Computed values

Within HSEsol+SOC, the (010) surface of Cs3IrF6 (C2/m) (12.8 Å film) is found to have an E_vac − E_VBM of 4.3 eV.